DFT results

Calculations on an O vacancy in a stack of amorphous HfO2 between TiN(001) electrodes (2.2 Å from the electrode's outer plane at interface 2, at a site bonded to 3 Hf + 1 Ti, 8.6×10¹³ per cm²) with DFT (r2SCAN) (remark: one site in one model; the defect moves or rebonds away from this site; not checked against measurements) yield a ΔEf at the gate-electrode Fermi level, O₂ molecules as reference of 5.50 eV, a ΔE(O at this site → O interstitial inside the metal electrode), negative if downhill of 7.09 eV, an O scavenging energy with this site's O substituting at an already empty N site in the electrode (negative = energy gain) of 0.87 eV and a ΔE for O transfer from this site to the nearest interface (negative = exothermic) of 0.72 eV.